Within r²SCAN+SOC, C8H14O6 [P21] is found to have a r2SCAN gap with the coupling of 6.25 eV.
Within r²SCAN+SOC, HfSnBr6 [P-31c] is found to have a r2SCAN gap with the coupling of 2.73 eV.